Computed values

Compound & Symmetry & Functional & Remark & Net magnetic moment [μB per atom] \\
\hline
W$_6$Fe$_7$ mu phase & - & r²SCAN & - & 0.00 \\
NaF & P6$_3$/mmc & r²SCANh & - & 0.00 \\
Cs$_5$OsTa$_4$OF$_{29}$ & P1 & r²SCAN+rVV10 & - & 0.00 \\
La$_2$YMg$_2$ & I4/mmm & r²SCAN & - & 0.00 \\
CaAlGeN$_3$ & Cc & r²SCAN+rVV10 & - & 0.00 \\
Ir$_2$TiAl & I4/mmm & r²SCAN & - & 0.00 \\
TiCl$_2$ & P6$_3$/mmc & optB86b-vdW & - & 0.00 \\
ErHgTl & P63mc & r²SCAN & 4f moments left out & 0.00 \\
SrPt$_2$Si & R$\bar{3}$m & r²SCAN & - & 0.00 \\
ZnSc3N2 & P63/mmc & r²SCAN & - & 0.03 \\
KCr3S3 & P63/m & r²SCAN & - & 0.00 \\
Zr$_4$NbN$_2$ & I4/mmm & PBEsol & - & 0.00 \\
NiRhBe$_6$ & Fm$\bar{3}$m & r²SCAN & - & 0.00 \\
GaAl$_7$N$_8$ & Cm & HSE06 & - & 0.00 \\
FeOF & P21/m & r²SCAN+U+rVV10 & - & 0.00 \\
stannite Cu2HgSiTe4 & I-42m & HSE06 & - & 0.00 \\
Lu$_3$ScSi$_4$O$_{14}$ & P2 & HSE06 & - & 0.00 \\
Rb$_2$Pt$_2$Ge & Immm & r²SCAN & - & 0.00 \\
Na2BiSbSe4 & C2 & r²SCAN & - & 0.00 \\
MgAlRhO$_4$ & Imma & r²SCAN & - & 0.00 \\
MgAlSiBAs$_4$ & I$\bar{4}$ & r²SCAN & - & 0.00 \\
Hf2Pt4InSn & P-3m1 & r²SCAN & - & 0.00 \\
MgAl$_{14}$O$_{18}$(NO$_3$)$_2$(OH)$_6$ & R$\bar{3}$ & r²SCAN+rVV10 & - & 0.00 \\
Y2CS & P63/mmc & HSE06 & - & 0.00 \\